Simulation summary

## NiO [F-43m], at the lattice parameters of ZnO
DFT-PBEsol results
mean nearest-neighbour distance: 1.974 Å
mean distance d_avg of the 4 nearest atoms from the Ni site: 1.974 Å

## Hf2SnS3Se3, sheet, both in-plane lattice constants changed by -1.5%
DFT-r2SCAN results
mean nearest-neighbour distance: 2.577 Å
out-of-plane distance between the outermost atoms: 3.385 Å
smallest first-neighbour distance of hafnium: 2.514 Å
longest Hf bond length in the first coordination shell: 2.663 Å

## ZrHfC2 [Pmmn], at the lattice parameters of ZrTiC2
DFT-r2SCAN results
mean nearest-neighbour distance: 2.255 Å
mean distance d_avg of the 6 nearest atoms from the Hf site: 2.260 Å

## Cu3VO4 [I-42m], +3% uniaxial deformation along [100], cell otherwise fixed
DFT-PBE results
mean nearest-neighbour distance: 1.890 Å
smallest first-neighbour distance of vanadium: 1.782 Å
longest V bond length in the first coordination shell: 1.782 Å